compound & symmetry & case & measured & functional & remark & result \\
\hline
Sc5Ag4Sn & P4/mmm & - & - & r²SCAN & doubtful: the average over energy may be far from the value at the Fermi level itself, and can even change the other way & DOS within ~0.2 eV of E$_{F}$ 0.788 states/eV per atom \\
BaSrAu$_{3}$Al$_{4}$As & Pmm2, No. 25 & - & - & GGA-PBEsol & - & DOS within ~0.2 eV of E$_{F}$ 0.492 states/eV per atom \\
Hf$_{2}$CAs & P6$_{3}$/mmc, No. 194 & - & - & SCAN & - & DOS within ~0.2 eV of E$_{F}$ 0.447 states/eV per atom \\
ordered SrRhGe$_{0.5}$Si$_{0.5}$ & P4mm, No. 99 & - & - & vdW-DF3-opt1 & doubtful: it relaxed to a cell whose proportions differ from the given one's by over 8% & DOS within ~0.2 eV of E$_{F}$ 0.557 states/eV per atom \\
RbGeO & I4/mmm, No. 139 & at 1 GPa & - & GGA-PBEsol & - & DOS within ~0.2 eV of E$_{F}$ 0.173 states/eV per atom \\
FePtB$_{2}$ & Amm2, No. 38 & - & - & GGA-PBEsol & - & DOS within ~0.2 eV of E$_{F}$ 0.434 states/eV per atom; avg. Fermi velocity v$_{F}$ 3.284 10⁵ m/s; spin polarisation in the vicinity of the Fermi level -15.68 %; maximum local spin moment 1.186 Bohr magnetons \\
delta-AuSn & P63/mmc & - & Young's modulus = 71 GPa (δ, bulk specimen, resonance) & GGA-PBEsol & - & DOS within ~0.2 eV of E$_{F}$ 0.321 states/eV per atom; avg. Fermi velocity v$_{F}$ 11.41 10⁵ m/s; Hill-averaged shear modulus G$_{H}$ 23.41 GPa; isotropic Young's modulus in the Voigt–Reuss–Hill (VRH) scheme 64.66 GPa; C11 111.0 GPa; C12 82.99 GPa \\
LiRuC$_{2}$O$_{6}$ & R$\bar{3}$, No. 148 & - & - & PBEsol+SOC & - & DOS within ~0.2 eV of E$_{F}$ 0.416 states/eV per atom; maximum local spin moment 0.743 Bohr magnetons; max. abs. orbital moment on a single atom 0.026 Bohr magnetons \\
MoMnFeZn & F$\bar{4}$3m, No. 216 & on the lattice of MoMnFeAl & - & WC & - & DOS within ~0.2 eV of E$_{F}$ 0.917 states/eV per atom; avg. Fermi velocity v$_{F}$ 1.810 10⁵ m/s; spin polarisation in the vicinity of the Fermi level -81.08 %; maximum local spin moment 0.781 Bohr magnetons \\
ZrTiIr6 & Fm-3m & +0.8% uniaxial strain along [001] & - & revTPSS & - & DOS within ~0.2 eV of E$_{F}$ 0.730 states/eV per atom \\
Co$_{5}$Ge & P$\bar{3}$m1, No. 164 & - & - & SCAN+rVV10 & - & DOS within ~0.2 eV of E$_{F}$ 0.708 states/eV per atom; spin polarisation in the vicinity of the Fermi level -54.47 %; maximum local spin moment 2.019 Bohr magnetons \\
MgPtNiIn & F$\bar{4}$3m, No. 216 & +2% uniaxial strain along [111] & - & optB88-vdW & - & DOS within ~0.2 eV of E$_{F}$ 0.529 states/eV per atom; avg. Fermi velocity v$_{F}$ 6.591 10⁵ m/s; strain energy 3.147 meV atom⁻¹; uniaxial normal stress (compression negative) 3.035 GPa \\
MnAg$_{2}$Sn & Fm$\bar{3}$m, No. 225 & - & - & OFR2 & - & DOS within ~0.2 eV of E$_{F}$ 0.293 states/eV per atom; avg. Fermi velocity v$_{F}$ 7.893 10⁵ m/s; spin polarisation in the vicinity of the Fermi level -30.76 %; maximum local spin moment 4.013 Bohr magnetons \\
ordered PdS$_{0.5}$Se$_{0.5}$ & P$\bar{4}$m2, No. 115 & - & - & GGA-PBEsol & - & DOS within ~0.2 eV of E$_{F}$ 0.299 states/eV per atom; avg. Fermi velocity v$_{F}$ 2.083 10⁵ m/s; Hill-averaged shear modulus G$_{H}$ 15.82 GPa; isotropic Young's modulus in the Voigt–Reuss–Hill (VRH) scheme 45.17 GPa; C11 132.9 GPa; C12 55.57 GPa \\
LaFeIrAsP & C222, No. 21 & - & - & HISS & - & DOS within ~0.2 eV of E$_{F}$ 0.252 states/eV per atom \\
InRu$_{2}$P & Cmcm, No. 63 & - & - & LDA & - & DOS within ~0.2 eV of E$_{F}$ 0.519 states/eV per atom \\